Simulation summary

formula & system & theory & remark & result \\
\hline
hydroxylated rutile SnO2(110), with 4.7 terminal OH and 4.7 bridging OH per nm² & ordered monolayer of the aminosilane C8H21NSi (O-H* + R-SiMe2(NMe2) → O-SiMe2R* + HNMe2, R = butyl) & optB88-vdW on rev-vdW-DF2 geometries & not checked against measurements; sensitive to the slab's thickness; a small difference, which magnifies errors & reaction energy per additional molecule as coverage goes from 2.33 to 3.11 nm⁻² (negative if favourable) 0.3 eV \\
(111) face of bare platinum & ordered monolayer of the alkyne C6H10 (R-C≡CH → RCC* + ½ H2, R = butyl) & rev-vdW-DF2 & not checked against measurements; a small difference, which magnifies errors; at one density or more, includes a rearrangement of the surface & reaction energy per additional molecule as coverage goes from 3.75 to 4.28 nm⁻² (negative if favourable) -1.6 eV; reaction energy per additional molecule as coverage goes from 4.28 to 5.00 nm⁻² (negative if favourable) -1.2 eV \\
bare anatase TiO2(101) & ordered monolayer of the carboxylic acid C8H8O2 (R-COOH → RCOO* + H*, R = benzyl, H* on a surface anion) & rev-vdW-DF2 & not checked against measurements; a small difference, which magnifies errors & reaction energy per additional molecule as coverage goes from 2.58 to 3.45 nm⁻² (negative if favourable) -1.6 eV; reaction energy per additional molecule as coverage goes from 3.45 to 5.17 nm⁻² (negative if favourable) -0.7 eV \\
clean α-Al2O3(1-102) surface & ordered monolayer of the phosphonic acid C18H39O3P (R-PO(OH)2 → RPO3H* + H*, R = octadecyl, H* on a surface anion) & BEEF-vdW on rev-vdW-DF2 geometries & not checked against measurements; a small difference, which magnifies errors; at one density or more, protons moved, so the layer isn't quite the equation's product & reaction energy per additional molecule as coverage goes from 2.74 to 4.11 nm⁻² (negative if favourable) -4.2 eV \\
(110) face of bare tantalum & ordered monolayer of the thiol C12H23F3S (R-SH → RS* + ½ H2, R = 12,12,12-trifluorododecyl) & rev-vdW-DF2 & not checked against measurements; a small difference, which magnifies errors & reaction energy per additional molecule as coverage goes from 3.26 to 3.72 nm⁻² (negative if favourable) -2.8 eV; reaction energy per additional molecule as coverage goes from 3.72 to 4.35 nm⁻² (negative if favourable) -3.4 eV \\
(100) face of bare copper & ordered monolayer of the alcohol C18H38O (R-OH → RO* + ½ H2, R = octadecyl) & rev-vdW-DF2 & not checked against measurements; a small difference, which magnifies errors & reaction energy per additional molecule as coverage goes from 3.94 to 4.51 nm⁻² (negative if favourable) -2.1 eV; reaction energy per additional molecule as coverage goes from 4.51 to 5.26 nm⁻² (negative if favourable) -1.7 eV \\
(110) face of bare niobium & ordered monolayer of the thiol C6H6S (R-SH → RS* + ½ H2, R = phenyl) & BEEF-vdW on rev-vdW-DF2 geometries & not checked against measurements; a small difference, which magnifies errors & reaction energy per additional molecule as coverage goes from 4.34 to 5.21 nm⁻² (negative if favourable) -0.5 eV \\
bare m-ZrO2(-111) surface & ordered monolayer of the carboxylic acid C8H8O2 (R-COOH → RCOO* + H*, R = benzyl, H* on a surface anion) & BEEF-vdW on rev-vdW-DF2 geometries & not checked against measurements; a small difference, which magnifies errors & reaction energy per additional molecule as coverage goes from 2.25 to 4.51 nm⁻² (negative if favourable) -1.1 eV \\